Simulation summary

PET-OMAD-S (machine-learned potential) run on BC2P (Pmm2, No. 25) finished: highest zone-centre vibration of the computed cell = 1047 cm⁻¹
PET-MAD-S 1.6 (machine-learned potential) run on ordered In0.75Al0.125Ga0.125Te (Amm2, No. 38) finished: highest zone-centre vibration of the computed cell = 309.5 cm⁻¹, energy of mixing from In3GaTe4 and In3AlTe4 in the Cmcm structure = 0.148 meV/atom
SevenNet-0 (machine-learned potential) run on CuNi5O8 (F-43m) finished: highest zone-centre vibration of the computed cell = 398.9 cm⁻¹, energy of mixing from Ni3O4 and Cu3O4 in the Fd-3m structure = -21.40 meV/atom
DFT-PBEsol run on chalcopyrite cadmium silicon diarsenide finished: highest zone-centre vibration of the computed cell = 380.3 cm⁻¹
Stillinger-Weber (force field) run on W3TeS5, sheet finished: highest zone-centre vibration of the computed cell = 483.3 cm⁻¹
DFT-PBEsol run on ilmenite zinc tin trioxide finished: highest zone-centre vibration of the computed cell = 605.7 cm⁻¹
DFT-PBEsol run on wurtzite germanium carbide (P63mc, No. 186) finished: highest zone-centre vibration of the computed cell = 755.6 cm⁻¹
PET-OMAD-S (machine-learned potential) run on Al3BN4 (P-43m) finished: highest zone-centre vibration of the computed cell = 774.1 cm⁻¹, energy of mixing from BN and AlN in the F-43m structure = 212.6 meV/atom
DFT-PBEsol run on rock-salt NaBr (Fm-3m) finished: highest zone-centre vibration of the computed cell = 151.1 cm⁻¹
SevenNet-0 (machine-learned potential) run on ordered Sc0.4In0.2Al0.2Ga0.2N (Imm2, No. 44) finished: highest zone-centre vibration of the computed cell = 602.8 cm⁻¹
MACE-MPA-0 (machine-learned potential) run on Sn3PbTe4 (Pm-3m, No. 221) finished: highest zone-centre vibration of the computed cell = 78.93 cm⁻¹
SevenNet-0 (machine-learned potential) run on ordered InGa0.5Al0.5O3 (Cm, No. 8) finished: highest zone-centre vibration of the computed cell = 720.2 cm⁻¹